First-principles data

formula	space group	functional	result
Al1 La1 Mg1	P-62m	r2SCAN meta-GGA	interband ε2 (0.5 eV) 41; interband ε2 (0.75 eV) 39; interband ε2 (1 eV) 45; interband ε2 (1.25 eV) 39; interband ε2 (1.5 eV) 40; interband ε2 (2 eV) 24
Au1 Ca1 Mg2	Cmcm	r2SCAN meta-GGA	interband ε2 (0.5 eV) 112; interband ε2 (0.75 eV) 48; interband ε2 (1 eV) 31; interband ε2 (1.25 eV) 21; interband ε2 (1.5 eV) 15; interband ε2 (2 eV) 11
Ir1 Pt3	R-3m	r2SCAN meta-GGA	interband ε2 (0.5 eV) 234; interband ε2 (0.75 eV) 103; interband ε2 (1 eV) 58; interband ε2 (1.25 eV) 40; interband ε2 (1.5 eV) 30; interband ε2 (2 eV) 24
TiPdPtZn	I-4m2	r2SCAN meta-GGA	interband ε2 (0.5 eV) 63; interband ε2 (0.75 eV) 42; interband ε2 (1 eV) 34; interband ε2 (1.25 eV) 32; interband ε2 (1.5 eV) 27; interband ε2 (2 eV) 26
Ag1 S4 Sn1 Zr1	Imma	r2SCAN meta-GGA	interband ε2 (0.5 eV) 1.1; interband ε2 (0.75 eV) 0.36; interband ε2 (1 eV) 0.19; interband ε2 (1.25 eV) 1.3; interband ε2 (1.5 eV) 4.8; interband ε2 (2 eV) 4.4
As4 Ca3 Pt2	C2/m	r2SCAN meta-GGA	interband ε2 (0.5 eV) 17; interband ε2 (0.75 eV) 5.2; interband ε2 (1 eV) 5.5; interband ε2 (1.25 eV) 8.4; interband ε2 (1.5 eV) 9.1; interband ε2 (2 eV) 15
Ca2Pd3Bi	R-3m	r2SCAN meta-GGA	interband ε2 (3 eV) 6.4; interband ε2 (5 eV) 6.4
Sc3PdC4	Immm	r2SCAN meta-GGA	interband ε2 (3 eV) 7.8; interband ε2 (5 eV) 7.8